According to r2SCAN+rVV10, the band of the O-H stretch of weakly hydrogen-bonded OH bonded to Si (one mode per cell) at the reacting site before the step O-MoCl4* + N2H4 → O-MoCl3(NHNH2)* + HCl (earlier: MoCl5 binds at O-H and loses Cl as HCl) on α-cristobalite SiO2(101) with 4.9 single silanols per nm² (1.6 nm² cell) (remark: not checked against measurements) has an IR band intensity per simulation cell (electric field along the surface normal) of 150 km/mol.